DFT results

When bis(N,N'-diisopropylacetamidinato)cobalt adsorbed on a full inhibitor layer of (dimethylamino)trimethylsilane (bound by SiMe3(NMe2) + H* → SiC3H9* + C2H7N; 2.8 per nm²), less one molecule per cell, on amorphous SiO2 film surface with an areal OH density of 4.1/nm² (surface cell area 1.45 nm²) is calculated with r2SCAN+rVV10 (remark: one patch of a glass that a learned potential made; the slab has a lower form), the interatomic distance of the closest molecule–inhibitor hydrogen–hydrogen pair is 2.20 Å, the height of the precursor Co atom above the topmost heavy atom of the undisturbed layer is 2.7 Å and the Q_Bader(adsorbate) is 0.00 e.
We ran transition-state theory on HSE06-D3(BJ)//r2SCAN+rVV10 on H2 adsorbed on O-MoO2Br*-bearing amorphous HfO2 surface with 6.7 OH per nm², made by O-H* + MoO2Br2 → O-MoO2Br* + HBr (1.19 nm² periodic slab, gas held at 10 Pa) (remark: not checked against measurements; one patch of a glass that a learned potential made) and found that its lg θeq for molecular adsorption at 250 °C, with no reactions considered is -7.3.
When the reaction Hf(NMe2)4 → Hf(NMe2)3* + NMe2* (Hf(NMe2)4 = tetrakis(dimethylamido)hafnium) at a full inhibitor layer of butyltrihydroxysilane (bound by Si(nBu)(OH)3 → SiC4H11O3* + ½ H2; 5.4 per nm²), less one molecule per cell, on bare W(110) (1.48 nm² cell) is calculated with r2SCAN+rVV10 (remark: not checked against measurements; from a constrained structure, not a true saddle; the inhibitors move aside, over an unknown barrier; the reference layer relaxed to a lower form), the ETS relative to the separated reactants is 4.55 eV, the activation energy from the adsorbed state is 5.17 eV and the ΔE‡ shift of the TS level by the inhibitor (inhibited − uninhibited, best site on each) is 8.13 eV.
When the reaction N-H* + MoF6 → N-MoF5* + HF on TiN(111), with a full layer of NH in the places of the next N (0.93 nm² cell, gas at 10 Pa) is calculated with transition-state theory on optB88-vdW//r2SCAN+rVV10 (remark: r2SCAN+rVV10 missed its lab check on sticking probabilities; crowded by its periodic images; the adsorbed molecule is an ion), the log10 of the site-normalized net reaction rate in s⁻¹ at 150 °C, with competing channels neglected is -9.4, the log10 of the site-normalized net reaction rate in s⁻¹ at 250 °C, with competing channels neglected is -5.6, the log10 of the site-normalized net reaction rate in s⁻¹ at 350 °C, with competing channels neglected is -2.9 and the log10 of the site-normalized net reaction rate in s⁻¹ at 450 °C, with competing channels neglected is -1.1.
When bis(hexafluoroacetylacetonato)copper adsorbed on clean Ru(0001) (surface cell area 1.57 nm²) is calculated with optB88-vdW//r2SCAN+rVV10 (remark: not checked against measurements; crowded by its periodic images; the adsorbed molecule has a nearly broken bond), the ΔE_ads for the molecularly adsorbed state (negative = stable) is -4.63 eV.
When the reaction SiH2(NEt2)2 → SiH(NEt2)2* + H* (SiH2(NEt2)2 = bis(diethylamino)silane) at a full inhibitor layer of butanethiol (bound by BuSH → C4H9S* + ½ H2; 6.1 per nm²) on clean Cu(111) (1.48 nm² periodic slab, gas held at 10 Pa) is calculated with transition-state theory on r2SCAN+rVV10 (remark: not checked against measurements; a surface atom is drawn up, over an unknown barrier; from a constrained structure, not a true saddle; its electronic state is in doubt; the final products' energy is unknown; with estimated vibrations), the log10 of the site-normalized net reaction rate in s⁻¹ at 150 °C, with competing channels neglected is -42.7, the log10 of the site-normalized net reaction rate in s⁻¹ at 250 °C, with competing channels neglected is -35.1 and the log10 of the site-normalized net reaction rate in s⁻¹ at 350 °C, with competing channels neglected is -29.8.